First-principles data

compound & space group & system & method & remark & result \\
\hline
Hg3S2F2 & I2_13, no. 199 & O_{F}, 12.5% O & r2SCAN+D4 & - & net spin magnetic moment per cell 1 Bohr magnetons; max. atomic spin moment m_s 0.587 Bohr magnetons \\
Al3Ag4 & Cm, no. 8 & - & HSE06 & doubtful: it includes the strain energy of another functional's geometry & formation energy 0.0 eV/atom \\